Calculated properties

MGGAC gives FePtNi10 in C2/m (-1.6% uniaxial strain along [010]) an electronic DOS in a window of about ±0.4 eV centered on the Fermi energy of 0.710 states/eV per atom, a spin polarization P close to the Fermi level of -61.40 % and a largest atomic spin magnetic moment of 3.262 μB.

HSE06 gives tetragonal GaBAs2 in P-4m2, No. 115 (9 GPa) a calculated band-gap energy of 1.03 eV.

LDA predicts that cubic PdScAs in F-43m, No. 216 has a stiffness matrix element C44 of 64.13 GPa, a Poisson's ratio (Hill) of 0.340, an aggregate compressional wave velocity VP of 5.253 km/s, a shear sound speed (polycrystalline) of 2.587 km/s and a Debye characteristic temperature from elastic data of 330.1 K.

r2SCAN gives orthorhombic BeRbCl3 in Cmc2_1, No. 36 (under uniaxial strain of +2.4% in the [001] direction, other dimensions fixed) a lowest zone-center optical phonon frequency (negative if imaginary) of 40.39 cm-1, an average ε∞ of 2.405 and a long-wavelength refractive index n∞ averaged over polarisation directions of 1.551.